Simulation summary

formula & case & method & eQV_zz/h at the ¹⁷O nucleus [MHz] & site spin magnetisation (Voronoi-cell integration) [electrons] \\
\hline
zircon-type hafnium silicate & O vacancy neighboring a Si-on-Hf antisite defect, charge -1, spin 1/2, about C1 symmetry, nucleus: O with 2 Si at 1.65 to 1.75 Å and 1 Hf at 2.35 Å, 1.75 Å from the atom with the most spin & r2SCAN on HSE06 geometries & -4.86 & 0.050 \\